Within r²SCAN+rVV10//rev-vdW-DF2, surface decomposition of HN(CH3)2* to N(CH3)2* + H* on the Si termination of TiSi2(111) in the C54 phase (remark: the same calculation in rev-vdW-DF2 missed its lab check) is found to have an activation energy from the adsorbed reactant of 0.99 eV and an ETS relative to the gas-phase reactant of -0.04 eV.
The reaction Si-H + HBr → Si-Br + H2 of one molecule with one Si-H bond in hydrogenated amorphous silicon carbonitride (SiCN:H) with 39% H (modelled as Si36N22C28H54) (at one 1.5 Å bond picked as typical, with the attacked Si bonded to 1 H, 1 N and 2 C, and the leaving H to 1 Si) was studied in rev-vdW-DF2 on r²SCAN+rVV10 geometries (remark: not checked against measurements; the glass is a bond-switching model), where its E(pre-reaction complex) − E(empty glass) − E(free molecule) equals -0.52 eV.
Within r²SCAN with half a core hole, an O atom (neighbours Zn at 1.85 Å (which has 4 O), Zn at 1.92 Å (4 O), In at 2.08 Å (6 O)) in amorphous InGaZnO4 generated with a cooling rate of 270 K/ps (pristine, quenched model 2, 1 eV broadening, energies calibrated against the measured ZnO peak) (remark: not checked against measurements; a learned potential made the glass) is found to have an O K-edge XANES peak height (absolute cross section, peak 1 of 5) of 0.86 Mb, a σ_abs at O K-edge peak 2 of 5 of 0.87 Mb, a photoabsorption cross-section σ at the 3rd of 5 O K-edge peaks of 0.92 Mb, a maximum cross-section of the 4th of 5 peaks in the O K-edge absorption spectrum of 0.55 Mb and a maximum cross-section of the 5th of 5 peaks in the O K-edge absorption spectrum of 0.60 Mb.
the reaction N2H4* → 2 NH2* on Mo(110) precovered with 1.7 PhEt per nm² (1.75 nm² cell, PhEt: ethylbenzene) was studied in optB88-vdW//rev-vdW-DF2 (remark: the same calculation in rev-vdW-DF2 missed its lab check on clean surfaces' barriers; the search may have missed a lower arrangement of the layer; any barrier to entering the layer is left out), where its ETS relative to the gas-phase reactant equals -1.03 eV.
tetragonal (P42/nmc) Hf0.5Zr0.5O2 with Al on 3.12% of the cation sites, Ga on 3.12% of the cation sites and compensating vacancies on 1.56% of the O sites (stress-free, one quasi-random Hf15Zr15AlGaO63 cell) was studied in DFT-LDA (remark: the same calculation in r2SCAN+rVV10 missed its lab check), where its energy difference from the polar Pca2_1 phase, E − E(Pca2_1) equals -0.1 meV per formula unit.
An O atom (bonded to 1 In, 1 Ga and 2 Zn at 1.84 to 2.19 Å) (the lower in coupling of 2 such) in In-Ga-Zn oxide (amorphous, 2:1:3 metal atomic ratio) (quenched, defect-free, sample ID 2) was studied in r²SCAN with semicore states (remark: such values missed their lab check; a learned potential made the glass), where its ¹⁷O quadrupolar coupling constant C_Q equals -1.46 MHz.
The V_O-C_Si associate in alpha-quartz O2Si [P3221, trigonal] (charge -1, spin 1/2, about C1 symmetry, nucleus: O with 1 C at 1.35 Å and 1 Si at 1.69 Å, 1.35 Å from the atom with the most spin) was studied in r²SCAN on HSE06 geometries (remark: in a test radical the isotropic part was over 25% off the all-electron value), where its isotropic ¹⁷O HFCC equals -38.8 MHz and its ¹⁷O axial hyperfine parameter b with A∥ = a + 2b equals -17.9 MHz.
Within DFT (PBEsol), Sn at the coincidence interface of Mo(110) with Ti-terminated TiN(111) (one solute atom per 0.98 nm², matched at 14:13 surface cells, rotated by 0.8°, TiN strained by 0.2% and -2.7%) (remark: the same calculation in r2SCAN missed its lab check; an idealized interface, with no sites tried inside the TiN) is found to have a Rice-Wang embrittlement energy per solute atom, signed negative for embrittlers and positive for cohesion enhancers, solute ending up on the Mo fracture surface of -1.60 eV.
Within DFT-LDA, rutile TiO2 with 1 Ti replaced by Al and 1 by Ta in a supercell of 8 formula units (most energetically favorable configuration examined, (110) film with 0% biaxial misfit strain, symmetry Cm, ideal rutile parent-cell axes a ≤ b) (remark: not checked against measurements; for one orientation of the dopants; the cell is polar, so this may be a frozen ferroelectric's response; undoped rutile TiO2 comes out much too soft; includes local shifts around the defects) is found to have a formal-charge ionic polarization of 6.7 μC/cm2.
A Zn atom (bonded to 4 O; to 5 O without the defect; 2.22 Å from the defect) at an O vacancy (charge 0; the missing O was bonded to 2 In, 1 Ga and 1 Zn; nearest metals Ga at 1.7 Å, In at 2.0 Å, In at 2.2 Å, Zn at 2.2 Å and Zn at 3.1 Å) in In-Ga-Zn oxide (amorphous, 2:1:1 metal atomic ratio) was studied in r2SCAN meta-GGA (remark: not checked against measurements; a learned potential made the glass; it may ionize in a larger cell; with the core hole its sign may differ), where its initial-state zinc 1s core-electron binding energy minus its mean value in the film without defects equals 0.24 eV and its initial-state contribution to the Zn 1s binding energy shift, referenced to the same atom with no defect present equals 0.32 eV.
Within ωB97M-V//ωB97X-D3(BJ), bond cleavage in isolated SeS⁻ to give Se + S⁻ (remark: not checked against measurements) is found to have a D(0 K) of 3.47 eV.
Within r2SCAN meta-GGA, the C_O defect in monoclinic HfO2 (at the O site with 4 Hf neighbors (average distance 2.20 Å), spin moment 1 μB in the -1 charge state and 0 μB in the -2 charge state) (remark: one charge is never the lowest (negative U); the host also self-traps holes; such values missed their lab check) is found to have a photoluminescence linewidth at 0 K for recombination of a valence-band hole with the defect in charge state -2 of 0.48 eV.
Within B2GP-PLYP-D3(BJ)//ωB97X-D3(BJ), the gas-phase dissociative electron attachment e⁻ + SbO(OH) → SbO⁻ + OH (remark: not checked against measurements) is found to have a thermochemical onset at 0 K of 2.20 eV.
Within transition-state theory on rev-vdW-DF2//r²SCAN+rVV10, the reaction [C6H5N]H* + SiH3(NiPr2) → [C6H5N]SiH3* + HNiPr2 (SiH3(NiPr2) = (diisopropylamino)silane) at a full inhibitor layer of aniline (bound by aniline → C6H6N* + ½ H2; 5.4 per nm²), less one molecule per cell, on clean copper (111) surface (A = 1.48 nm², P = 10 Pa) (remark: not checked against measurements; a higher saddle may lie on the way; an unconfirmed saddle; other bonds change too; with estimated vibrations) is found to have an activation energy for reaction out of the adsorbed state from the Arrhenius equation at 250 °C of 1.76 eV, a log10 of the rate constant from the adsorbed state in s⁻¹ at 250 °C of -4.6, a base-10 logarithm of the reverse rate coefficient in s⁻¹ at 250 °C of 9.0 and a log10 of the reactive uptake coefficient at 250 °C of -19.7.
isolated Ta atom on defective free-standing ML GaSe (one V_Se, upper face) (binding site reached from above, in-plane periodic sheet, 63 atoms per cell excluding the adatom) was studied in r²SCAN+rVV10, where its HOMO level, with the atom-side vacuum level as zero equals -5.36 eV and its E_LUMO vs. vacuum level on the side with the atom equals -4.06 eV.
Within ωB97M-V//ωB97X-D3(BJ), gaseous AlCl2(NiPr2) (name: dichloro(diisopropylamido)aluminium) is found to have a N 2p weight in the hole orbital created by vertical ionization of 70 %, a C 2p weight in the hole orbital created by vertical ionization of 15 %, an Al 3p weight in the hole orbital created by vertical ionization of 5 % and an rms radius of the orbital vacated by ionization without geometry relaxation of 1.6 Å.